Calculated properties

Formula & Space group & System & Functional & Remark & Result \\
\hline
TaMo2 & P-3m1 & neutral Ta vacancy, 36-atom cell & HSE06 hybrid DFT & - & density of electronic states g(E) within roughly 0.4 eV on either side of the Fermi level 0.496 states/eV per atom \\
Cs$_{2}$TaOCl$_{5}$ & I4mm, #107 & neutral V$_{\mathrm{O}}$, simulation box of 36 atoms & DD-r²SCANH & doubtful & total spin moment m$_{s}$ of the cell 2 μB \\
HfZrTi2S4Se4 & C2/m & - & r²SCAN+D3(BJ) & - & avg. distance from Hf to its 6 NNs 2.631 Å; avg. distance from Zr to its 6 NNs 2.652 Å \\
Cu$_{8}$In$_{3}$Sn & Cm, #8 & - & HSE06 hybrid DFT & - & density of electronic states g(E) within roughly 0.4 eV on either side of the Fermi level 0.156 states/eV per atom \\
Mg$_{3}$Pt$_{2}$PdGa$_{3}$ & P31m, #157 & neutral V$_{\mathrm{Pt}}$, simulation box of 27 atoms & OFR2 & - & density of electronic states g(E) within roughly 0.4 eV on either side of the Fermi level 0.338 states/eV per atom \\
Ti$_{5}$Ge (010) & Cmmm, #65 & 12.7-Å-thick slab & HSE06 hybrid DFT & doubtful: it includes the strain energy of another functional's geometry & surface energy γ 2.2 J/m2 \\
Ti3InAl2 & P4/mmm & - & DFT (PBEsol) & - & elastic modulus C$_{33}$ 175.8 GPa; elastic modulus C$_{44}$ 101.3 GPa; Poisson's ratio ν$_{H}$ in the Hill approximation 0.250; isotropic aggregate V$_{P}$ 6.354 km/s; polycrystalline transverse sound velocity 3.669 km/s; θ$_{D}$^el 474.9 K \\
MgZnSiGeP4 & I-4 & - & SCAN+rVV10 & - & reciprocal of the direction-averaged inverse hole effective mass 0.348 mₑ; ΔE$_{mix}$ vs. I$\bar{4}$ MgZnSi$_{2}$P$_{4}$ and I$\bar{4}$ MgZnGe$_{2}$P$_{4}$ 1.579 meV per atom \\
SrSn$_{2}$Se$_{3}$ & P$\bar{3}$m1, #164 & - & DFT (PBEsol) & without LO-TO splitting & highest Γ-point phonon frequency 164 cm-1 \\
TaRuCoAl & F-43m & Ga substituting for Al, 1 in 8 & DFT (PBEsol) & - & density of electronic states g(E) within roughly 0.4 eV on either side of the Fermi level 0.607 states/eV per atom; spin polarization near the Fermi level 36.73 %; total spin moment m$_{s}$ of the cell 7.408 μB; highest spin moment of any atom 0.782 μB \\
Ba$_{2}$Zn$_{3}$Ga$_{4}$Sn & P$\bar{4}$m2, #115 & neutral V$_{\mathrm{Ga}}$ (site 1 of 3), simulation box of 30 atoms & r2SCAN meta-GGA & - & density of electronic states g(E) within roughly 0.4 eV on either side of the Fermi level 0.342 states/eV per atom \\
V$_{2}$TiO$_{5}$ (001) & Cmcm, #63 & 4.9-Å-thick slab & r2SCAN meta-GGA & - & ionisation energy 3.9 eV \\
BaSeS & Cmcm, #63 & neutral V$_{\mathrm{Se}}$, vs. pure elements, 30 atoms/cell & r²SCAN+D3(BJ) & - & formation energy E$_{f}$ 0.4 eV \\
Cu$_{3}$Al & Immm, #71 & - & DFT (PBEsol) & - & compression modulus 152 GPa \\
AlInV$_{2}$O$_{8}$ & C2/m, #12 & - & r2SCAN meta-GGA & - & θ$_{D}$^el 536.1 K \\
Cu2ZrAs2 & P-3m1 & - & DFT (PBEsol) & - & density of electronic states g(E) within roughly 0.4 eV on either side of the Fermi level 0.214 states/eV per atom \\
Sc$_{2}$Ni$_{3}$Zn & P6$_{3}$/mmc, #194 & - & r²SCAN+rVV10 & - & volume per atom 14 Å3/atom \\
RuPtGa2 & P4/mmm & neutral Pt vacancy, 32-atom cell, from the pure elements & r2SCAN meta-GGA & - & formation energy E$_{f}$ 1.1 eV \\
Ga$_{8}$PAs$_{4}$Sb$_{3}$ & Cm, #8 & neutral Sb$_{\mathrm{Ga}}$ (site 5 of 8), simulation box of 32 atoms & HSE06 hybrid DFT & - & computed E$_{gap}$ (HOMO-LUMO) 0.162 eV; total spin moment m$_{s}$ of the cell 0.000 μB; highest spin moment of any atom 0.000 μB \\
In4Se3S & P3m1 & neutral In vacancy (site 4 of 4), 32-atom cell & HSEsol & doubtful & total spin moment m$_{s}$ of the cell 0.497 μB; highest spin moment of any atom 0.119 μB \\
Tl$_{2}$MnSnCl$_{6}$ (11$\bar{2}$0) & R$\bar{3}$, #148 & 11.1-Å-thick slab & HSE06 hybrid DFT & not the ground state; doubtful: the result may have an error that comes from the set-up or the analysis & highest spin moment of any atom 4.570 μB \\
Mg$_{2}$Sc$_{2}$Ir$_{4}$B & I4/mmm, #139 & N$_{\mathrm{B}}$, substituted fraction x = 1/4 & r2SCAN meta-GGA & - & substitutional energy 1.6 eV \\
NbPd$_{2}$Al$_{3}$ (101) & P4/mmm, #123 & 8.5-Å-thick slab & DFT-LDA & - & electron work function 4.4 eV \\
Ta$_{6}$Al$_{7}$ (10$\bar{1}$1) & R$\bar{3}$m, #166 & 13.1-Å-thick slab & HSE06 hybrid DFT & doubtful: it includes the strain energy of another functional's geometry & surface energy γ 2.1 J/m2 \\